DFT results

[r2SCAN+rVV10] clean AlN(10-10), surface Al atom (bonded to 3 N, and to F of the adsorbate; 0.1 Å below the adsorbate-free surface's top heavy atom) beside intact adsorbed SF6, at a coverage of 1.08/nm² (remark: at best metastable, as a reacted form is lower): min. Al-N bond distance = 1.77 Å, distance from Al to its farthest bonded N neighbor = 1.85 Å, d(Al–F_ads) = 2.13 Å